{"compound": "nickel monosilicide", "space_group": "Pnma", "system": "free-standing (001) slab, 0.56 nm thick,, 8-atomic-layer slab, both surfaces Si-terminated, unrelaxed spacing of 0.59 Å to the subsurface Ni layer, T = 300 K, transport along [100]", "method": "DFT (r2SCAN)", "remark": "not checked against measurements; a slightly lower magnetic state may exist", "ballistic conductance per width (Fermi level shifted by -0.2 eV) [G₀/nm]": 3.79, "ballistic conductance per width (Fermi level shifted by -0.1 eV) [G₀/nm]": 4.42, "ballistic conductance per width (Fermi level shifted by +0.1 eV) [G₀/nm]": 5.48, "ballistic conductance per width (Fermi level shifted by +0.2 eV) [G₀/nm]": 5.90}
{"compound": "rhodium", "space_group": "Fm-3m", "system": "free-standing (100) slab, 1.71 nm thick,, 9 ML, T = 300 K, I ∥ [001]", "method": "PBEsol + non-self-consistent spin-orbit coupling on rescaled r²SCAN geometries", "remark": "not checked against measurements", "ballistic conductance per width (Fermi level shifted by -0.2 eV) [G₀/nm]": 39.5, "ballistic conductance per width (Fermi level shifted by -0.1 eV) [G₀/nm]": 38.1, "ballistic conductance per width (Fermi level shifted by +0.1 eV) [G₀/nm]": 40.9, "ballistic conductance per width (Fermi level shifted by +0.2 eV) [G₀/nm]": 40.7}
{"compound": "copper", "space_group": "Fm-3m", "system": "free-standing (100) slab, 0.72 nm thick,, slab of 4 atomic layers, ordered O adlayer (7.8 atoms/nm²) on the top surface, 300 K, transport along [011]", "method": "PBEsol on rescaled r²SCAN geometries", "remark": "not checked against measurements", "ballistic conductance per width [G₀/nm]": 7.57, "ballistic conductance per cross-sectional area [×10¹⁵ S/m²]": 0.823, "ratio to the bulk's ballistic conductance per area": 0.696, "ratio to the bulk's conductivity (at the same constant relaxation time)": 0.546, "ratio to the clean film's ballistic conductance (along the same crystal direction)": 0.667}
{"compound": "molybdenum", "space_group": "Im-3m", "system": "free-standing (111) slab, 0.73 nm thick,, slab of 8 atomic layers, ordered F adlayer (5.8 atoms/nm²) on the top surface, 300 K, transport along [10-1]", "method": "RPBE on rescaled r²SCAN geometries", "remark": "not checked against measurements", "ballistic conductance per width [G₀/nm]": 5.70, "ballistic conductance per cross-sectional area [×10¹⁵ S/m²]": 0.602, "ratio to the bulk's ballistic conductance per area": 0.516, "ratio to the bulk's conductivity (at the same constant relaxation time)": 0.148, "ratio to the clean film's ballistic conductance (along the same crystal direction)": 0.799}
{"compound": "ruthenium aluminide", "space_group": "Pm-3m", "system": "free-standing (110) slab, 0.42 nm thick,, 2 ML, T = 300 K, I ∥ [001]", "method": "PBEsol + non-self-consistent spin-orbit coupling on rescaled r²SCAN geometries", "remark": "not checked against measurements", "ballistic conductance per width (Fermi level shifted by -0.2 eV) [G₀/nm]": 5.67, "ballistic conductance per width (Fermi level shifted by -0.1 eV) [G₀/nm]": 5.66, "ballistic conductance per width (Fermi level shifted by +0.1 eV) [G₀/nm]": 4.53, "ballistic conductance per width (Fermi level shifted by +0.2 eV) [G₀/nm]": 4.32}
{"compound": "molybdenum phosphide", "space_group": "P-6m2", "system": "free-standing (0001) slab, 1.11 nm thick,, 7 atomic layers thick, Mo-terminated top and bottom, top side covered with 5.5 ordered N adatoms per nm², current in the [11-20] direction at 300 K", "method": "PBEsol on rescaled r²SCAN geometries", "remark": "not checked against measurements", "ballistic conductance per width [G₀/nm]": 6.84, "ballistic conductance per cross-sectional area [×10¹⁵ S/m²]": 0.479, "ratio to the bulk's ballistic conductance per area": 0.763, "ratio to the bulk's conductivity (at the same constant relaxation time)": 0.316, "ratio to the clean film's ballistic conductance (along the same crystal direction)": 0.703}
{"compound": "ruthenium", "space_group": "P6_3/mmc", "system": "free-standing (10-10) slab, 1.17 nm thick,, 10 atomic planes, Ru termination top and bottom with bulk-truncated d_12 = 0.78 Å, ordered O adsorption on the top side, coverage 8.7 atoms/nm², 300 K, I ∥ [1-210]", "method": "PBEsol on rescaled r²SCAN geometries", "remark": "not checked against measurements; functionals differ widely on its moments", "ballistic conductance per width [G₀/nm]": 18.3, "ballistic conductance per cross-sectional area [×10¹⁵ S/m²]": 1.22, "ratio to the bulk's ballistic conductance per area": 0.828, "ratio to the bulk's conductivity (at the same constant relaxation time)": 0.597, "share of the ballistic conductance in the majority spin channel [%]": 50, "ratio to the clean film's ballistic conductance (along the same crystal direction)": 0.870}
{"compound": "Ir", "space_group": "Fm-3m", "system": "free-standing 0.77 nm thick (100) film, 4 atomic layers, with 6.7 O atoms/nm² adsorbed in an ordered layer on the top face, 300 K, current along [011]", "method": "PBEsol + non-self-consistent spin-orbit coupling on rescaled r²SCAN geometries", "remark": "not checked against measurements", "ballistic conductance per width (Fermi level shifted by -0.2 eV) [G₀/nm]": 12.9, "ballistic conductance per width (Fermi level shifted by -0.1 eV) [G₀/nm]": 12.2, "ballistic conductance per width (Fermi level shifted by +0.1 eV) [G₀/nm]": 11.9, "ballistic conductance per width (Fermi level shifted by +0.2 eV) [G₀/nm]": 11.7}
{"compound": "CoSi2", "space_group": "Fm-3m", "system": "free-standing 1.24 nm thick (100) film, 9 atomic layers, both faces Si-terminated, with 7.1 N atoms/nm² adsorbed in an ordered layer on the top face, 300 K, current along [011]", "method": "RPBE on rescaled r²SCAN geometries", "remark": "not checked against measurements", "ballistic conductance per width (Fermi level shifted by -0.2 eV) [G₀/nm]": 10.1, "ballistic conductance per width (Fermi level shifted by -0.1 eV) [G₀/nm]": 9.50, "ballistic conductance per width (Fermi level shifted by +0.1 eV) [G₀/nm]": 8.61, "ballistic conductance per width (Fermi level shifted by +0.2 eV) [G₀/nm]": 8.25}